Computed values

Within optB88-vdW//rev-vdW-DF2, the reaction Mo((CH3)3CNH)N* + H* → MoN* + (CH3)3CNH2* on Mo/N-terminated β-Mo2N(001) (remark: the same calculation in rev-vdW-DF2 missed its lab check; the saddle is only one stage's, and another may be higher; DFT didn't follow the whole path) is found to have an activation barrier from the separately adsorbed reactants of 1.91 eV.
Within ωB97M-V//ωB97X-D3(BJ), gaseous GaF3(NCMe) (name: (acetonitrile)trifluorogallium) (remark: not checked against measurements; probably too low, as the hole spreads too widely) is found to have a vertical ionization energy of 13.02 eV.
Within r2SCAN+rVV10//PBE0-D3(BJ), the gas-phase reaction cyclo[C(CH2CH3)CH2CH2CHCHCH] → cyclo[C(CH2)CH2CH2CHCHCH] + CH3 is found to have a reaction enthalpy at 298 K of 244.7 kJ/mol.
Tetrakis(dimethylamido)hafnium adsorbed on a full inhibitor layer of butylamine (bound by BuNH2 → C4H10N* + ½ H2; 2.5 per nm²), less one molecule per cell, on bare Ru(0001) surface (surface cell area 1.57 nm²) was studied in transition-state theory on r2SCAN+rVV10 (remark: not checked against measurements; with estimated vibrations), where its Arrhenius activation energy of molecular desorption (250 °C) equals 1.98 eV, its log10 of the prefactor of molecular desorption in s⁻¹ (250 °C) equals 23.6, its log10 of the rate constant of molecular desorption in s⁻¹ (150 °C) equals -0.1, its log10 of the rate constant of molecular desorption in s⁻¹ (250 °C) equals 4.5 and its log10 of the rate constant of molecular desorption in s⁻¹ (350 °C) equals 7.5.
Within RPBE at r2SCAN's lattice, Mg on Zn's site next to interstitial O in InGaZnO4 (P2/m) (Ga and Zn ordered in rows, charge +2, C1 symmetry) is found to have a bond length O-O (the shortest at the defect) of 1.444 Å and a mean distance from Mg to 3 O neighbours (for the defect's Mg) of 1.934 Å.
Within PBEsol ΔSCF on r2SCAN+rVV10 geometries, a Ta atom (in C8H24N4Ta; bonded to 4 N, and to Mo of the surface) of the adsorbed product of the step Ta(NMe2)5 → Ta(NMe2)4* + NMe2* on pristine Mo(110) (coverage = 0.89/nm2) (remark: not checked against measurements; the product may have lower forms; less sure for a transition metal in a compound) is found to have a core-level Ta 4f7/2 binding-energy shift (relative to Ta bonded to 5 N in gaseous Ta(NMe2)5, after adding the adsorbate-free surface's work function) of -0.52 eV.
The reaction Al(C2H5)2* + F* → Al vacancy + AlF(C2H5)2(g) at a top Al atom (originally bonded to 5 F) on amorphous AlF3 (1.39 nm² cell) was studied in ωB97M-V//r2SCAN+rVV10 (remark: not checked against measurements; a state may be metastable; one site of one small amorphous model), where its desorption energy of the etch product equals 3.07 eV.
V_O in a-Ga2O3 (number of atoms: 180, sample index: 6) was studied in r2SCAN + transition-state theory (remark: a learned potential made the glass; not checked against measurements; corrected for the glass's own relaxation), where its log10 of the defect's diffusivity in cm²/s (charge +2, at 100 °C) equals -26.3, its log10 of the defect's diffusivity in cm²/s (charge +2, at 200 °C) equals -21.0, its log10 of the defect's diffusivity in cm²/s (charge +2, at 300 °C) equals -17.5 and its log10 of the defect's diffusivity in cm²/s (charge +2, at 400 °C) equals -15.1.
Within HSE06 ΔSCF on r2SCAN+rVV10 geometries, a C atom (bonded to 3 H and N; one of 6 alike) of intact adsorbed Al(NMe2)3 on a-SiO2 with OH coverage of 4.1 nm⁻² (coverage = 0.69/nm2) (remark: not checked against measurements; one small patch, and a learned potential made the glass; the surface is metastable, as it has a lower form; at best metastable, as a reacted form is lower) is found to have a core-level C 1s binding-energy shift (relative to C bonded to 3 H and N in gaseous Al(NMe2)3) of -0.04 eV.
Within r2SCAN + Boltzmann transport with a constant mean free path, silver antimonide (Ag3Sb) (Pmmn) (after r2SCAN structural relaxation, unit cell with a < c < b) (remark: this method missed its lab check; a component's sign depends on the scattering that is assumed; the bands' parts of the mean Hall coefficient nearly cancel, so unequal scattering could change even its sign) is found to have an ordinary weak-field Hall coefficient at 295 K (negative if electron-like) (field along a) of -19.9 ×10⁻¹⁰ m³/C, an ordinary weak-field Hall coefficient at 295 K (negative if electron-like) (field along b) of 3.73 ×10⁻¹⁰ m³/C, an ordinary weak-field Hall coefficient at 295 K (negative if electron-like) (field along c) of 1.38 ×10⁻¹⁰ m³/C and an ordinary weak-field Hall coefficient at 295 K (negative if electron-like) (averaged over directions) of -4.94 ×10⁻¹⁰ m³/C.
The reaction HfCp2Cl2 → Hf(C5H5)2Cl* + Cl* (HfCp2Cl2 = dichlorobis(cyclopentadienyl)hafnium) at a full inhibitor layer of butanethiol (bound by BuSH → C4H9S* + ½ H2; 6.1 per nm²), less one molecule per cell, on bare Cu(111) surface (surface cell area 1.48 nm²) was studied in optB88-vdW//r2SCAN+rVV10 (remark: not checked against measurements; a surface atom is drawn up, over an unknown barrier; an unconfirmed saddle; its electronic state is in doubt; the inhibitors move aside, over an unknown barrier), where its transition-state energy (relative to the separated reactants) equals 1.44 eV, its activation barrier (from the adsorbed state) equals 2.27 eV and its shift of the transition-state energy by the inhibitor (inhibited less uninhibited surface, each at its best site) equals 1.78 eV.
Within r2SCAN meta-GGA, Cl on the Rh site at the coincidence interface between RhAl(110) and O-terminated α-quartz SiO2(0001) (preferred site, area per solute 1.25 nm², surface cell ratio 10:6, relative rotation 0°, residual SiO2 strain 0.9% / -1.1%) (remark: an idealized interface, with no sites tried inside the SiO2; the partner has distorted) is found to have a shortest Cl-Rh distance from the solute of 2.33 Å, a shortest Cl-O distance from the solute of 2.91 Å, a shortest Cl-Al distance from the solute of 3.13 Å, a Bader charge of the Cl solute of -0.48 e and a Voronoi volume of the Cl solute of 20.0 Å³.
Within DFT-LDA, Sn-doped m-HfO2 (P21/c), 37.5 cat% Sn (fully relaxed, single Hf20Sn12O64 SQS) (remark: not checked against measurements; the monoclinic phase is strongly distorted) is found to have a shortest edge of the pseudocubic cell of 5.026 Å, a middle edge of the pseudocubic cell of 5.087 Å and a longest edge of the pseudocubic cell of 5.360 Å.
a free pair of neutral calcium and scandium atoms (lowest state found, E(AB) − E(A) − E(B)) was studied in scalar-relativistic MP2 (remark: not checked against measurements), where its interaction energy (0.7 Å apart) equals 329.9 eV, its interaction energy (0.8 Å apart) equals 199.4 eV, its interaction energy (0.9 Å apart) equals 126.5 eV, its interaction energy (1 Å apart) equals 86.16 eV, its interaction energy (1.1 Å apart) equals 59.50 eV and its interaction energy (1.2 Å apart) equals 40.96 eV.
Within scalar-relativistic CCSD(T), a free pair of neutral silicon and thallium atoms (head-on approach along the lowest potential curve found, at the stated c.m. energy) (remark: not checked against measurements; lacks spin-orbit coupling, which matters here) is found to have a distance of closest approach (at 1 eV) of 1.967 Å, a distance of closest approach (at 3 eV) of 1.830 Å, a distance of closest approach (at 10 eV) of 1.605 Å, a distance of closest approach (at 30 eV) of 1.353 Å and a distance of closest approach (at 100 eV) of 1.070 Å.
Al/Sc-terminated Al3Sc(111) with adsorbed SiC was studied in rev-vdW-DF2, where its shortest bond from adsorbate C to surface Al equals 2.00 Å, its shortest bond from adsorbate C to surface Sc equals 2.12 Å, its shortest bond from adsorbate Si to surface Al equals 2.58 Å and its C-Si bond length within the adsorbate equals 1.85 Å.
Within HSE06 (partly with r2SCAN force constants) + T-matrix and Boltzmann transport, a substitutional P impurity at the C site in 4H-SiC (4H phase, carbon k position, q = +1, orientation-averaged, no scattering by free electrons or holes) (remark: the same calculation in r2SCAN missed its lab check on dopants that give free carriers; the defect's scattering is probably a little low) is found to have a threshold defect concentration (lowering the lattice thermal conductivity at 300 K by 10%) of 1.2e+19 cm⁻³ and a threshold defect concentration (lowering the lattice thermal conductivity at 300 K by 50%) of 3e+20 cm⁻³.
gaseous La(iPrCp)2 (name: bis(isopropylcyclopentadienyl)lanthanum) was studied in ωB97M-V without VV10//ωB97X-D3(BJ), where its dipole moment equals 2.09 D.
Ti in an interstitial position in β-Si3N4 (charge 0, spin 1, about Ci symmetry, nucleus: Si with 4 N at 1.72 to 1.75 Å, 2.8 Å from the atom with the most spin, mean of 2 alike) was studied in r2SCAN on HSE06 geometries (remark: this charge is never the stable one), where its net spin on the atom (in its Voronoi cell) equals 0.028 electrons.
Within r2SCAN+rVV10, the reaction [C6H5N]H* + Ru(EtCp)2 → [C6H5N]Ru(EtCp)* + EtCpH (Ru(EtCp)2 = bis(ethylcyclopentadienyl)ruthenium) at a full inhibitor layer of aniline (bound by aniline + OH* → C6H6N* + H2O; 4.2 per nm²), less one molecule per cell, on amorphous HfO2 with 6.7×10¹⁴ OH/cm² (surface cell area 1.19 nm²) (remark: one patch of a glass that a learned potential made) is found to have a Bader charge of the reacting N atom at the transition state of -1.29 e, a Bader charge of the reacting H atom at the transition state of 0.30 e, a Bader charge of the reacting Ru atom at the transition state of 0.77 e and a Bader charge of the reacting C atom at the transition state of -0.16 e.
a free pair of neutral iron and mercury atoms (lowest state found, E(AB) − E(A) − E(B)) was studied in scalar-relativistic PBE0 (remark: not checked against measurements), where its interaction energy (0.35 Å apart) equals 7468.1 eV, its interaction energy (0.4 Å apart) equals 5073.7 eV, its interaction energy (0.45 Å apart) equals 3572.3 eV, its interaction energy (0.5 Å apart) equals 2583.1 eV, its interaction energy (0.6 Å apart) equals 1392.0 eV and its interaction energy (0.7 Å apart) equals 769.3 eV.
Within r2SCAN meta-GGA, a substitutional W impurity at the Nb site in Al-Nb compound Al3Nb (I4/mmm) (Strukturbericht D0_22) is found to have a relaxation volume (256-site supercell) of -4.8 Å³, a distance from the defect atom to the nearest Al atom of 2.70 Å and a Bader charge of the W defect atom of -3.11 e.
Within r2SCAN on r2SCAN+rVV10 geometries, a C atom (bonded to 3 H and C) of intact adsorbed BuSH on clean TiN(100) surface (coverage = 0.86/nm2) (remark: the hole is probably overscreened in this small cell) is found to have a Bader charge of C (with the core hole, counting its charge) of -1.18 e and an adsorbate's gain of Bader electrons with the core hole (which overstates the charge transfer) of 0.58.
gaseous CuCl(py) (name: chloro(pyridine)copper) was studied in ωB97M-V//ωB97X-D3(BJ), where its change in the cation's energy on relaxing from the neutral's geometry equals -0.10 eV and its change in the anion's energy on relaxing from the neutral's geometry equals -0.17 eV.
SiH2I* → SiHI* + H* on the Si-terminated TaSi2(10-12) surface was studied in RPBE//rev-vdW-DF2 (remark: not checked against measurements), where its reaction energy (each species adsorbed separately) equals -0.30 eV.
Experiment gives C (diamond, Fd-3m) a defect level below the conduction band of 1.7 eV (for N, deep donor). Within HSE06 hybrid DFT, N on a lattice site in C (Fd-3m) (remark: the host's gap may be too narrow; this method missed its lab check) is found to have a transition level above valence band (+1/0) of 3.45 eV, a transition level below conduction band (+1/0) of 1.85 eV, a transition level above valence band (0/-1) of 4.55 eV and a transition level below conduction band (0/-1) of 0.75 eV.
Within r2SCAN meta-GGA, an O atom (bonded to 3 In and 1 Zn; 3.37 Å from the defect) at interstitial H (charge -1; as a hydroxyl; nearest metals In at 2.4 Å, In at 2.5 Å, In at 2.6 Å, In at 2.7 Å and In at 2.9 Å) in a-InGaZnO (In:Ga:Zn = 10:1:1) (remark: not checked against measurements; a learned potential made the glass; the structure isn't a minimum in HSE06; it may ionize in a larger cell; metals trap two of the electrons, and in HSE06 such forms are almost never as stable as charge +1; includes a lasting rearrangement of the glass; without the cell's charged background, about 0.2 eV higher per unit of positive charge; with the core hole its sign may differ) is found to have an initial-state O 1s binding-energy shift (relative to its element's mean in the defect-free film) of -0.06 eV and an initial-state O 1s binding-energy shift (relative to the same atom without the defect) of 0.16 eV.
a freestanding anatase-phase (I41/amd) TiO2 nanosheet with (112) faces and 6 cation layers (double-sided H2O adsorption, 4 per side per 29 Å² cell) was studied in r2SCAN+rVV10 (remark: not checked against measurements; some molecules are loosely bound and turn easily; sensitive to the arrangement of H; the k-mesh can miss a band edge), where its ionisation energy (mean of both faces) equals 7.30 eV, its electron affinity (mean of both faces) equals 4.52 eV and its calculated band gap (counting any surface states) equals 2.78 eV.
Within r2SCAN meta-GGA, an In atom (neighbours O at 2.07, 2.11, 2.15 and 2.22 Å; nearest metal In at 3.12 Å; 2.15 Å from the defect) with the most spin in its sphere at an O vacancy (charge +1; the missing O was bonded to 2 In and 2 Zn; nearest metals In at 2.1 Å, Zn at 2.2 Å, In at 2.3 Å, Zn at 2.5 Å and Zn at 3.5 Å) in amorphous In-Ga-Zn oxide (In:Ga:Zn = 2:1:1) (remark: a learned potential made the glass; it may ionize in a larger cell; this form is never the stable one in HSE06) is found to have a net s spin on the atom (in its PAW sphere) of 0.055 electrons, a net p spin on the atom (in its PAW sphere) of 0.034 electrons and a net d spin on the atom (in its PAW sphere) of 0.010 electrons.
the gas-phase ion-pair formation e⁻ + AlCl2(AsH3) → AlCl(AsH3)⁺ + Cl⁻ + e⁻ was studied in r2SCAN-D4//ωB97X-D3(BJ) (remark: not checked against measurements), where its thermochemical threshold energy at 0 K equals 7.52 eV.
CH3C adlayer on the Al/Rh-terminated RhAl(110) surface (supercell area of 1.01 nm²) was studied in rev-vdW-DF2, where its work function (1.0 per nm²) equals 4.57 eV, its mean Bader charge per adsorbate (1.0 per nm²) equals -0.37 e, its work function (2.0 per nm²) equals 4.13 eV, its mean Bader charge per adsorbate (2.0 per nm²) equals -0.39 e, its work function (4.0 per nm²) equals 4.24 eV and its mean Bader charge per adsorbate (4.0 per nm²) equals -1.05 e.
Slip by 1/6[11-2] on the (111) plane in gallium phosphide (GaP) (F-43m) (glide set, free-electron concentration of 2×10²⁰ cm⁻³) was studied in r2SCAN meta-GGA (remark: not checked against measurements), where its unstable stacking fault energy (relaxed only along the normal) equals 1427 mJ/m², its fraction of the slip at the energy's maximum (relaxed only along the normal) equals 0.5, its greatest restoring stress (relaxed only along the normal) equals 21.14 GPa and its fault energy after the whole slip (relaxed only along the normal) equals 44.0 mJ/m².